crystal; theory; remark; reaction enthalpy at 298 K [eV]
reaction 1/2 [ScCl3]2(g) + 3 [AlI3]2(g) + 6 H2(g) → Al3Sc(s) + 3 AlClI2(g) + 12 HI(g); ωB97M-V with measured sublimation enthalpies and rev-vdW-DF2's formation energy of the solid; this method missed its lab check; 14.52
reaction 3 MoO2I2(g) → Mo(s) + 2 MoOI3(g) + 2 O2(g); ωB97M(2) with measured sublimation enthalpies; the same calculation in ωB97M-V missed its lab check; 9.40
reaction 2 Ru(CO)5(g) + Si3H8(g) → Ru2Si3(s) + 10 CO(g) + 4 H2(g); CCSD(T) with measured sublimation enthalpies and rev-vdW-DF2's formation energy of the solid; -; -0.45
overall reaction TiCl₄(g) + 4 SiH₂Cl₂(g) = TiSi₂(s) + 2 SiCl₂(g) + 8 HCl(g); CCSD(T) with measured sublimation enthalpies and rev-vdW-DF2's formation energy of the solid; -; 8.19